Simulation summary

crystal, space group, functional, remark, result
NaAgTe, F-43m, DFT (PBEsol), -, enthalpy of formation -0.42 eV/atom
Cd6S5Se, Pmm2, DFT (PBEsol), doubtful, static dielectric constant 10.2